compound	symmetry	system	experimental value	functional	remark	formation energy from the elements [eV/atom]
Nb1 O6 Pb2 Zr1	Fm-3m	-	-	SevenNet-0 (machine-learned potential)	-	-2.2
Ni1 W1	R-3m	-	-	PBEsol	-	0.2
Cd2 S5 Se3 Zn6	P3m1	-	-	PBEsol	-	-0.7
As1 Hf2 P1 Ru2	P-6	-	-	LDA	-	-1.0
Hf1 N2 V1	P-6m2	-	-	PET-OMAD-S (machine-learned potential)	-	-1.5
B1 N2 Sb1	Pmma	-	-	LDA	doubtful: it includes the strain energy of another functional's geometry	0.0
GeSSe	Imma	-	-	RPBE	doubtful: it includes the strain energy of another functional's geometry	-0.1
Cd1 Ga4 Mg1 O8	F-43m	-	-	PBEsol	-	-2.0
C1 Ge2 Pb1 Si2	Cm	-	-	RPBE	doubtful: it includes the strain energy of another functional's geometry	0.4
O8 Si2 Sn1 Ti1	P-4m2	-	-	PBEsol	-	-2.4
Ag1 Al2 Co1	P4/mmm	ferromagnetic	-	LDA	doubtful: it includes the strain energy of another functional's geometry	-0.4
Al1 B1 Na2 O6 Zr1	R3m	-	-	MACE-MPA-0 (machine-learned potential)	-	-2.6
Al1 Au1 B7 Ir3	Pm	-	-	PBEsol	-	0.1
ordered PbS0.2Se0.8	I4/mmm	-	-	PBEsol	-	-0.5
NaBiHf2O6	P4mm	-	-	MACE-MPA-0+D3(BJ) (machine-learned potential)	-	-2.9
ordered ZnSe0.5Te0.5	P-6m2	-	-	PBE	-	-0.2
Co2 Cs2 O7 Sc2	C2/m	-	-	PBE+U	-	-2.1
ordered Si0.5Ge2.5P4	Pm	-	-	PET-MAD-S 1.6 (machine-learned potential)	-	0.2
Mo1 Nb2 S8 W1	Pmm2	-	-	MACE-MPA-0 (machine-learned potential)	doubtful: it includes the strain energy of another functional's geometry	-0.9
Al1 Cl2 Pb2 Pd3	Imm2	-	-	LDA	doubtful: it includes the strain energy of another functional's geometry	-0.4
Ag1 Cr1 F3	I4/mcm	ferromagnetic	-	LDA	-	-1.8
Re1 S1 Sn1 Te3	P3m1	-	-	r2SCAN+rVV10	-	0.1
HfTe2	P-3m1	-	-	vdW-DF	-	-0.9
Al1 Ga1 O3	Pnma	-	-	PBE	-	-2.2
NbTi3Si2Ge2	Pmmm	-	-	PBE	-	-0.4
In3ScO6	R3	-	-	SevenNet-l3i5+D3(BJ) (machine-learned potential)	-	-2.1
Fe1 Pd4 Sn5 Y3	C2/m	-	-	PBE	-	-0.7
ZnSiO3	C2/m	-	ZnSiO3 (phase not stated): formation enthalpy = -1232 kJ/mol (298 K)	WC	-	-2.3
Pt1 Se4 Zr1	P2/m	-	-	LDA	doubtful: it includes the strain energy of another functional's geometry	-0.8
Ag1 Cu1 In2	Pmm2	-	-	PET-MAD-S 1.6 (machine-learned potential)	-	0.1
Hf1 O8 Si3	P-4m2	-	-	r²SCAN	-	-3.1
Ag3 Br1 I2	P-3m1	-	-	MACE-MPA-0 (machine-learned potential)	-	-0.4